Simulation summary

La<sub>4</sub>Ni<sub>5</sub>PtMn<sub>2</sub>Si<sub>8</sub> (space group I-42m) / N12 / net magnetization 0.2 Bohr magnetons per atom
Fe<sub>3</sub>Co<sub>3</sub>Pt<sub>2</sub> (space group Fmmm) / HSE06 (remark: doubtful: it relaxed to a cell whose proportions differ from the given one's by over 8%) / net magnetization 2.1 Bohr magnetons per atom
HoAu<sub>2</sub>Si<sub>2</sub> (space group I4/mmm) / r²SCAN / net magnetization 0.8 Bohr magnetons per atom
Fe<sub>2</sub>Ir(001) (space group C2/m), film thickness 5.8 Å / r2SCAN+rVV10 / net magnetization 2.4 Bohr magnetons per atom
trigonal Li2UBr6 (space group P-31c, no. 163), atomically thin sheet, 1 ML / rVV10 (remark: not the ground state) / net magnetization 0.2 Bohr magnetons per atom
IrCo2NiGa4 (space group R-3m), (10-10) surface, 5.9 Å film / r2SCAN+rVV10 / net magnetization 0.4 Bohr magnetons per atom
Ti<sub>2</sub>Cu<sub>3</sub>Al (space group P6<sub>3</sub>/mmc) / r²SCAN / net magnetization 0.5 Bohr magnetons per atom
MgMn2F6 (space group R-3), (10-11) surface, 9.2 Å film / r2SCAN+rVV10 / net magnetization 1.1 Bohr magnetons per atom